DFT results

Ir7Pt in Fm-3m, neutral Ir vacancy (next to 10 Ir and 2 Pt), 32-atom cell, Ir-rich / MS-B86bl (remark: doubtful: it includes the strain energy of another functional's geometry) / defect formation energy: 1.7 eV
Ba4PdZn3 in Pmm2, no. 25, neutral vacant Zn site (site 2 of 3), relative to the pure elements, supercell of 32 atoms / WC (remark: doubtful: it includes the strain energy of another functional's geometry) / defect formation energy: 0.9 eV
Hf3Ti2C2N3 in Imm2, no. 44, neutral vacant Hf site (site 3 of 3), relative to the pure elements, supercell of 50 atoms / r2SCAN / defect formation energy: 4.1 eV
Na2BeGeSe4 in I-4, no. 82, neutral vacant Na site (site 2 of 2), relative to the pure elements, supercell of 32 atoms / PBEsol / defect formation energy: 2.9 eV
Ba2Mg4Sn3Sb in P-4m2, no. 115, neutral vacant Sb site, relative to the pure elements, supercell of 40 atoms / HSE06 (remark: doubtful: it includes the strain energy of another functional's geometry) / defect formation energy: 1.5 eV
ScRhPt2 in P4/mmm, no. 123, neutral vacant Pt site, relative to the pure elements, supercell of 32 atoms / PBEsol / defect formation energy: 2.7 eV
Zn3GeSb4 in I-42m, no. 121, neutral vacant Zn site (site 2 of 2), relative to the pure elements, supercell of 32 atoms / PBEsol / defect formation energy: 1.2 eV
Bi4As3 in R-3m, neutral As interstitial, 28-atom cell, Bi-rich / r2SCAN+D4+SOC (remark: doubtful: it includes the strain energy of another functional's geometry) / defect formation energy: 0.6 eV
Zr3CoSi3 in C2/m, no. 12, neutral vacant Zr site (8-fold site), relative to the pure elements, supercell of 42 atoms / PBEsol / defect formation energy: 4.1 eV
Na3Ca2BiO6 in Fddd, no. 70, neutral Ca self-interstitial, relative to the pure elements, supercell of 24 atoms / PBEsol / defect formation energy: -2.1 eV
calcium zirconium hexafluoride in Cmme, no. 67, neutral vacant Ca site, relative to the pure elements, supercell of 32 atoms / PET-OMat-S (machine-learned potential) / defect formation energy: 13.8 eV
CrPd14Te in P4/mmm, no. 123, neutral Te-on-Pd antisite defect (site 1 of 5), relative to the pure elements, supercell of 32 atoms / PBEsol / defect formation energy: -0.9 eV
TaPt2S2Se4 in Cm, no. 8, neutral vacant Pt site (next to 1 S and 5 Se), relative to the pure elements, supercell of 27 atoms / r2SCAN (remark: doubtful: it includes the strain energy of another functional's geometry) / defect formation energy: 1.6 eV
Sr2Pd3AlSi4 in P-4m2, no. 115, neutral Al self-interstitial, relative to the pure elements, supercell of 30 atoms / HSE06 (remark: doubtful: it includes the strain energy of another functional's geometry) / defect formation energy: 1.3 eV
Sc2Ti2Sn2O in I4/mmm, no. 139, neutral N in an interstitial position, relative to the pure elements, supercell of 35 atoms / r2SCAN / defect formation energy: -1.4 eV
Ba2AgSbO6 in I4/m, neutral O vacancy (5-fold site), 50-atom cell, from the pure elements / BEEF-vdW (remark: doubtful: it includes the strain energy of another functional's geometry) / defect formation energy: 1.4 eV